Relaxed structures from a DFT study of RhCl adsorbed on Al/Rh-terminated RhAl(110) precovered with 6.9 Al(CH3) per nm²

They can include metastable forms and reference structures, such as a clean host or a free molecule. Learned potentials proposed many of the starting structures, and made any amorphous part.

A slab (Al39C7ClH21Rh33), relaxed in rev-vdW-DF2 with the first 32 atoms held:
101
Lattice="10.3569 0 0 -3.4523 9.7646 0 0 0 25" pbc="T T F"
Rh 0.863 1.221 6
Al 3.452 1.221 6
Rh 6.042 1.221 6
Al 8.631 1.221 6
Al 0 3.662 6
Rh 2.589 3.662 6
Al 5.178 3.662 6
Rh 7.768 3.662 6
Rh -0.863 6.103 6
Al 1.726 6.103 6
Rh 4.315 6.103 6
Al 6.905 6.103 6
Al -1.726 8.544 6
Rh 0.863 8.544 6
Al 3.452 8.544 6
Rh 6.042 8.544 6
Al 0 0 8.114
Rh 2.589 0 8.114
Al 5.178 0 8.114
Rh 7.768 0 8.114
Rh -0.863 2.441 8.114
Al 1.726 2.441 8.114
Rh 4.315 2.441 8.114
Al 6.905 2.441 8.114
Al -1.726 4.882 8.114
Rh 0.863 4.882 8.114
Al 3.452 4.882 8.114
Rh 6.042 4.882 8.114
Rh -2.589 7.324 8.114
Al 0 7.324 8.114
Rh 2.589 7.324 8.114
Al 5.179 7.324 8.114
Al 3.428 1.2 10.203
Rh 6.064 1.204 10.21
Al 8.633 1.216 10.243
Rh 0.812 1.257 10.212
Al 0.018 3.669 10.244
Rh 2.59 3.672 10.201
Rh 7.768 3.653 10.245
Rh -0.847 6.115 10.182
Al 1.741 6.107 10.239
Rh 0.899 8.515 10.208
Rh 6.012 8.547 10.213
Al -1.726 8.56 10.22
Al 5.189 3.669 10.254
Rh 4.33 6.092 10.268
Al 6.895 6.092 10.255
Al 3.45 8.533 10.251
Rh 2.577 0.002 12.217
Al -1.68 4.921 12.2
Al 5.094 0.052 12.347
Rh 4.311 2.443 12.256
Al 6.879 2.37 12.349
Rh 0.956 4.861 12.338
Rh 7.7 7.323 12.288
Al -3.384 9.71 12.334
Al 1.79 2.4 12.389
Al 3.466 4.881 12.393
Al 5.174 7.296 12.393
Al -0.056 7.373 12.393
Rh 4.334 9.752 12.425
Rh 9.491 2.43 12.491
Rh 2.579 7.353 12.476
Rh 6.066 4.792 12.625
Rh -0.921 5.898 14.247
Al 8.891 1.029 14.41
Al 4.949 3.276 14.386
Al 3.264 8.738 14.386
Al 0.291 3.724 14.466
Al 7.901 3.932 14.544
Al 7.035 6.567 14.525
Al 1.539 6.37 14.645
H 1.447 1.8 15.788
H 3.488 5.089 15.799
C 1.207 2.856 15.978
Cl -0.063 7.511 15.965
H -3.293 9.712 16.017
H 2.147 3.387 16.146
C 2.717 5.802 16.126
C 9.529 0.416 16.168
H 5.212 7.422 16.219
C 2.799 9.335 16.206
H 1.718 9.545 16.206
C 4.706 2.808 16.278
C 6.141 6.838 16.26
H 3.766 2.249 16.381
H 6.782 0.493 16.474
C 7.841 3.342 16.469
H 5.512 2.139 16.598
H 3.248 6.652 16.57
H 5.421 9.435 16.626
H 7.556 2.322 16.744
H 5.878 5.857 16.689
H 9.657 1.237 16.882
H 0.636 2.921 16.917
H 8.837 3.551 16.885
H 2.128 5.338 16.932
H 4.683 3.662 16.968
H 7.132 4.033 16.951
H 6.827 7.341 16.959
H 2.988 8.604 17.004

A slab (Al39C7ClH21Rh33), relaxed in rev-vdW-DF2 with the first 32 atoms held:
101
Lattice="10.3569 0 0 -3.4523 9.7646 0 0 0 25" pbc="T T F"
Rh 0.863 1.221 6
Al 3.452 1.221 6
Rh 6.042 1.221 6
Al 8.631 1.221 6
Al 0 3.662 6
Rh 2.589 3.662 6
Al 5.178 3.662 6
Rh 7.768 3.662 6
Rh -0.863 6.103 6
Al 1.726 6.103 6
Rh 4.315 6.103 6
Al 6.905 6.103 6
Al -1.726 8.544 6
Rh 0.863 8.544 6
Al 3.452 8.544 6
Rh 6.042 8.544 6
Al 0 0 8.114
Rh 2.589 0 8.114
Al 5.178 0 8.114
Rh 7.768 0 8.114
Rh -0.863 2.441 8.114
Al 1.726 2.441 8.114
Rh 4.315 2.441 8.114
Al 6.905 2.441 8.114
Al -1.726 4.882 8.114
Rh 0.863 4.882 8.114
Al 3.452 4.882 8.114
Rh 6.042 4.882 8.114
Rh -2.589 7.324 8.114
Al 0 7.324 8.114
Rh 2.589 7.324 8.114
Al 5.179 7.324 8.114
Rh 0.871 1.224 10.228
Rh 6.022 1.239 10.22
Al 0.013 3.665 10.243
Rh 7.789 3.662 10.206
Rh -0.844 6.083 10.207
Al 1.742 6.087 10.244
Rh 4.316 6.109 10.202
Al 6.892 6.112 10.204
Al -1.734 8.549 10.22
Rh 0.831 8.529 10.181
Al 3.455 8.542 10.233
Rh 6.022 8.564 10.205
Al 3.456 1.218 10.26
Al 8.614 1.223 10.254
Rh 2.62 3.655 10.27
Al 5.182 3.665 10.256
Al 1.656 9.608 12.221
Al 10.315 0.007 12.328
Al 1.751 2.441 12.35
Rh 6.035 4.895 12.282
Rh 2.561 7.281 12.298
Rh -2.572 7.364 12.263
Rh 7.659 0.069 12.385
Rh -0.816 2.449 12.415
Al 6.987 2.58 12.356
Rh 0.841 4.875 12.447
Al 8.563 4.958 12.352
Al 0.005 7.295 12.352
Al 5.219 7.445 12.404
Rh 4.398 2.329 12.545
Al 3.446 4.799 12.454
Rh -0.898 9.756 12.457
Al 6.049 1.043 14.326
Rh 4.394 6.197 14.278
Al -1.91 8.377 14.324
Al 8.711 1.138 14.39
Al -0.186 3.795 14.377
Al 1.938 6.151 14.447
Al 3.32 1.195 14.496
Al 5.354 3.936 14.477
H 0.757 9.274 15.847
C 5.094 0.169 15.893
H 1.333 2.008 15.907
C 2.417 1.923 16.096
H 2.467 9.214 16.064
C -0.851 4.007 16.215
C 8.956 0.651 16.294
H 2.791 2.929 16.345
H -1.318 5.003 16.296
C 1.313 6.38 16.305
C -2.033 8.191 16.271
C 5.882 3.508 16.353
H 0.231 6.501 16.428
H 5.452 9.316 16.37
H 8.734 3.264 16.452
Cl 4.657 6.655 16.509
H 7.704 7.311 16.513
H 6.46 2.598 16.562
H 9.905 0.995 16.73
H 6.483 4.371 16.68
H -2.524 9.065 16.721
H 5.01 0.803 16.786
H 1.833 7.237 16.753
H -1.054 8.075 16.759
H 8.147 1.056 16.924
H 1.625 5.496 16.885
H 2.531 1.291 16.99
H 4.979 3.494 16.984
H -0.069 3.941 16.984

A slab (Al39C7ClH21Rh33), relaxed in rev-vdW-DF2 with the first 32 atoms held:
101
Lattice="10.3569 0 0 -3.4523 9.7646 0 0 0 25" pbc="T T F"
Rh 0.863 1.221 6
Al 3.452 1.221 6
Rh 6.042 1.221 6
Al 8.631 1.221 6
Al 0 3.662 6
Rh 2.589 3.662 6
Al 5.178 3.662 6
Rh 7.768 3.662 6
Rh -0.863 6.103 6
Al 1.726 6.103 6
Rh 4.315 6.103 6
Al 6.905 6.103 6
Al -1.726 8.544 6
Rh 0.863 8.544 6
Al 3.452 8.544 6
Rh 6.042 8.544 6
Al 0 0 8.114
Rh 2.589 0 8.114
Al 5.178 0 8.114
Rh 7.768 0 8.114
Rh -0.863 2.441 8.114
Al 1.726 2.441 8.114
Rh 4.315 2.441 8.114
Al 6.905 2.441 8.114
Al -1.726 4.882 8.114
Rh 0.863 4.882 8.114
Al 3.452 4.882 8.114
Rh 6.042 4.882 8.114
Rh -2.589 7.324 8.114
Al 0 7.324 8.114
Rh 2.589 7.324 8.114
Al 5.179 7.324 8.114
Rh 0.839 1.233 10.212
Al 3.453 1.231 10.217
Rh 6.048 1.227 10.234
Al 8.635 1.218 10.238
Al -0.004 3.659 10.232
Rh 2.602 3.654 10.231
Al 5.181 3.665 10.249
Rh 7.775 3.667 10.25
Rh -0.852 6.095 10.21
Al 1.722 6.096 10.226
Rh 4.317 6.098 10.229
Al 6.905 6.102 10.233
Al -1.731 8.539 10.21
Rh 0.881 8.53 10.203
Al 3.454 8.535 10.226
Rh 6.017 8.557 10.217
Al 5.16 0.006 12.29
Rh 2.611 0.056 12.273
Al 1.712 2.45 12.345
Al 6.929 2.429 12.327
Rh 0.896 4.84 12.341
Rh 7.72 7.313 12.287
Al -0.01 7.425 12.342
Al 3.456 4.872 12.351
Rh 6.024 4.88 12.443
Al 8.605 4.869 12.386
Rh 2.596 7.302 12.408
Al 5.188 7.317 12.352
Al -3.371 9.706 12.355
Rh 4.306 9.742 12.44
Rh 4.327 2.442 12.472
Rh 9.501 2.396 12.458
Al 3.302 1.064 14.333
Rh -0.769 6.207 14.254
Al 8.808 1.057 14.385
Al 5.335 3.588 14.394
Al 7.061 6.329 14.449
Al 3.264 8.604 14.358
Al -0.205 3.825 14.465
Al 1.725 6.03 14.454
H 3.828 5.619 15.948
H 2.684 4.256 16.05
C 2.761 5.356 16.002
C 6.276 6.765 16.202
H 5.22 7.068 16.152
C 2.73 8.732 16.25
C 9.096 0.563 16.264
C 3.055 1.012 16.274
C 5.871 3.218 16.253
H 5.925 2.132 16.425
C -0.017 3.462 16.403
H 1.689 8.389 16.384
H 2.27 0.28 16.522
H -0.189 0.637 16.499
H 6.862 3.649 16.471
Cl -0.652 6.965 16.461
H 5.335 9.294 16.455
H 6.258 0.002 16.617
H 6.861 7.594 16.627
H 2.772 1.995 16.681
H 0.612 2.602 16.665
H 3.969 0.69 16.794
H -1.011 3.299 16.847
H 0.39 4.367 16.874
H 6.347 5.926 16.909
H 3.362 8.111 16.902
H 8.556 1.211 16.97
H 5.161 3.631 16.986
H 2.373 5.747 16.956

A slab (Al39C7ClH21Rh33), relaxed in rev-vdW-DF2 with the first 32 atoms held:
101
Lattice="10.3569 0 0 -3.4523 9.7646 0 0 0 25" pbc="T T F"
Rh 0.863 1.221 6
Al 3.452 1.221 6
Rh 6.042 1.221 6
Al 8.631 1.221 6
Al 0 3.662 6
Rh 2.589 3.662 6
Al 5.178 3.662 6
Rh 7.768 3.662 6
Rh -0.863 6.103 6
Al 1.726 6.103 6
Rh 4.315 6.103 6
Al 6.905 6.103 6
Al -1.726 8.544 6
Rh 0.863 8.544 6
Al 3.452 8.544 6
Rh 6.042 8.544 6
Al 0 0 8.114
Rh 2.589 0 8.114
Al 5.178 0 8.114
Rh 7.768 0 8.114
Rh -0.863 2.441 8.114
Al 1.726 2.441 8.114
Rh 4.315 2.441 8.114
Al 6.905 2.441 8.114
Al -1.726 4.882 8.114
Rh 0.863 4.882 8.114
Al 3.452 4.882 8.114
Rh 6.042 4.882 8.114
Rh -2.589 7.324 8.114
Al 0 7.324 8.114
Rh 2.589 7.324 8.114
Al 5.179 7.324 8.114
Rh 0.826 1.206 10.183
Rh 6.043 1.234 10.226
Al 8.618 1.23 10.231
Rh 2.581 3.673 10.241
Rh 7.785 3.673 10.248
Rh -0.816 6.076 10.21
Rh 4.309 6.11 10.236
Al 6.906 6.1 10.201
Al -1.699 8.546 10.217
Rh 0.9 8.531 10.218
Al 3.455 8.552 10.232
Rh 6.011 8.554 10.193
Al 3.445 1.208 10.259
Al 0.012 3.665 10.267
Al 5.166 3.661 10.259
Al 1.737 6.082 10.269
Al 1.684 2.286 12.195
Rh 7.698 7.315 12.222
Al 5.117 0.105 12.325
Al 6.909 2.443 12.341
Al -1.701 4.911 12.348
Al 0.039 7.34 12.257
Al 5.179 7.347 12.349
Rh -0.884 9.727 12.334
Al 6.929 9.69 12.3
Rh 7.768 0.015 12.422
Rh 4.285 2.506 12.442
Rh 6.065 4.9 12.398
Al 3.525 4.981 12.399
Rh 2.595 7.38 12.438
Rh 9.484 2.409 12.453
Rh 1.023 4.697 12.626
Rh -0.82 6.34 14.194
Al 8.882 1.039 14.381
Al 2.632 3.208 14.372
Al 5.366 3.639 14.369
Al 7.015 6.242 14.361
Al 3.228 8.748 14.376
Al -0.491 3.891 14.504
Al 1.72 6.2 14.527
Cl -0.721 8.723 14.899
H 0.17 0.264 16.108
H 2.936 1.456 16.147
C 2.333 2.379 16.141
C 9.456 0.521 16.189
C 6.458 6.673 16.206
C 2.802 9.277 16.226
H 1.293 2.092 16.336
C 5.563 3.374 16.314
H 5.373 6.849 16.304
H 6.534 0.561 16.41
C 2.265 6.017 16.433
H 1.712 9.183 16.363
C -0.869 4.011 16.46
H 6.988 7.585 16.52
H 5.192 2.379 16.597
H 6.61 3.462 16.641
H 3.352 6.051 16.609
H 5.48 9.395 16.558
H -1.031 5.069 16.737
H 8.593 3.448 16.758
H 9.353 1.31 16.946
H 4.984 4.122 16.879
H 1.885 5.075 16.852
H 6.726 5.872 16.912
H 2.673 3.027 16.962
H 1.804 6.834 17.009
H 3.299 8.662 16.989
H -0.024 3.647 17.062
